DFT results

| Formula | Symmetry | Case | Method | Result |
|---|---|---|---|---|
| U4B3C5 | Pmm2 | - | r2SCAN | maximum first-shell bond length around carbon 1.578 angstrom |
| C10H6Se2 | P-1 | (001)-plane biaxial strain: -1% | HSE06+D3 | maximum first-shell bond length around carbon 1.436 angstrom |
| C10H8I2N2Pt | C2/c | pressurized to 0.5 GPa | HSE06+D3 | maximum first-shell bond length around carbon 1.455 angstrom; relative volume variation -4.270 % |
| C4H4N8O2 | P21/c | at 6 GPa | r2SCAN+D3(BJ) | maximum first-shell bond length around carbon 1.406 angstrom; relative volume variation -16.48 % |
| C12H16NiO2S8 | P-1 | - | r2SCAN+D3(BJ) | maximum first-shell bond length around carbon 1.393 angstrom |
| C2H6Se6 | P2_1/c | uniaxial strain ∥ [010]: -1.5% | HSE06+D3 | maximum first-shell bond length around carbon 1.463 angstrom; mean lateral strain ε_lat 0.600 % |
| Hf2CN | C2/m | pressurized to 3 GPa | r2SCAN | maximum first-shell bond length around carbon 2.288 angstrom; relative volume variation -1.080 % |
| Sn3Si3C4Ge2 | Cm | (001)-plane biaxial strain: -1.6% | r2SCAN | maximum first-shell bond length around carbon 2.349 angstrom; strain along the (001) plane normal 0.842 % |
| C22H10Cl4N2 | P-1 | - | HSE06+D3 | maximum first-shell bond length around carbon 1.434 angstrom |
| WMoC (tungsten molybdenum carbide) | Pca2_1 | uniaxial strain ∥ [001]: +1.6% | r2SCAN | maximum first-shell bond length around carbon 2.135 angstrom; mean lateral strain ε_lat -0.451 % |
| C4H4I2ZnN2 | Imma | - | rVV10 | maximum first-shell bond length around carbon 1.088 angstrom |
| Ti8C2N3 | C2/m | pressurized to 3 GPa | r2SCAN | maximum first-shell bond length around carbon 2.123 angstrom; relative volume variation -1.508 % |
| C8H12S4 | P-1 | - | HSE06+D3 | maximum first-shell bond length around carbon 1.611 angstrom |
| C10H8Cl2CuI2N2 | P-1 | - | r2SCAN+D3(BJ) | maximum first-shell bond length around carbon 1.388 angstrom |
| Zr2Ti2MoC4 (zirconium titanium molybdenum carbide) | Cm | (001)-plane biaxial strain: -3% | r2SCAN | maximum first-shell bond length around carbon 2.347 angstrom; strain along the (001) plane normal 1.537 % |
| C5H5NO3S | P2_1/c | - | r2SCAN+D3(BJ) | maximum first-shell bond length around carbon 1.388 angstrom |
| Si3GeC2 | Cmc21 | +1% uniaxial strain along [100] | HSE06 | maximum first-shell bond length around carbon 1.944 angstrom; mean lateral strain ε_lat -0.163 % |
| C5H5NTe3 | P-1 | - | r2SCAN+D3(BJ) | maximum first-shell bond length around carbon 1.486 angstrom |
| C4H8N2O2Se | P-1 | pressurized to 4.5 GPa | HSE06+D3 | maximum first-shell bond length around carbon 1.394 angstrom; relative volume variation -17.73 % |
| ZrHf5C2P2 | Amm2 | (100)-plane biaxial strain: -1.5% | r2SCAN | maximum first-shell bond length around carbon 2.290 angstrom; strain along the (100) plane normal 1.028 % |
| C13H10N4Te5 | C2 | (010)-plane biaxial strain: +1.5% | HSE06+D3 | maximum first-shell bond length around carbon 1.420 angstrom |
| C6H4N2Se | P2_1/c | pressurized to 3 GPa | r2SCAN+D3(BJ) | maximum first-shell bond length around carbon 1.385 angstrom; relative volume variation -13.49 % |
| C2F4 | P2_1/c | pressurized to 4 GPa | HSE06+D3 | maximum first-shell bond length around carbon 1.315 angstrom; relative volume variation -18.38 % |
| C6H2Br2N2O | P2_12_12_1 | pressurized to 4 GPa | HSE06+D3 | maximum first-shell bond length around carbon 1.426 angstrom; relative volume variation -19.18 % |
| C9H5N | P-1 | pressurized to 2 GPa | r2SCAN+D3(BJ) | maximum first-shell bond length around carbon 1.406 angstrom; relative volume variation -12.32 % |
| Mg2C3 (magnesium carbide) | Pnnm | - | HSE06 | maximum first-shell bond length around carbon 1.320 angstrom |
| Y2FeC2 (yttrium iron carbide) | C2/m | (001)-plane biaxial strain: -1.5% | PBEsol | maximum first-shell bond length around carbon 1.883 angstrom; strain along the (001) plane normal 0.967 % |
| C8H20AsLiO4 | C2/c | pressurized to 9 GPa | r2SCAN+D3(BJ) | maximum first-shell bond length around carbon 1.097 angstrom; relative volume variation -27.52 % |
| C4H9NO2Se | P-1 | pressurized to 1.5 GPa | r2SCAN+D3(BJ) | maximum first-shell bond length around carbon 1.256 angstrom; relative volume variation -5.895 % |
| C2H4Sb4 | P2_1/c | (010)-plane biaxial strain: +2% | r2SCAN+D3(BJ) | maximum first-shell bond length around carbon 2.312 angstrom; strain along the (010) plane normal -1.430 % |
| C18H14O2Se2 | P-1 | (010)-plane biaxial strain: +1.5% | r2SCAN+D3(BJ) | maximum first-shell bond length around carbon 1.418 angstrom; strain along the (010) plane normal -0.434 % |
| C7H4BrNO | P2_1 | pressurized to 4 GPa | HSE06+D3 | maximum first-shell bond length around carbon 1.427 angstrom; relative volume variation -18.50 % |